DFT results

## BaTe(100) [Fm$\bar{3}$m]/SrY$_{2}$O$_{4}$(001) [Pnma]
r2SCAN+rVV10 with HSE06 band edges results
valence band offset E$_{v}$(film) − E$_{v}$(substrate): 1.93 eV
conduction band offset E$_{c}$(film) − E$_{c}$(substrate): -1.32 eV

## V$_{3}$Sn(100) [Pm$\bar{3}$n]/ScNbO$_{4}$(010) [P2/c] interface
r2SCAN+rVV10 results
remark: this method failed a lab check: work of separation
work of separation (WoS): 2.18 J/m2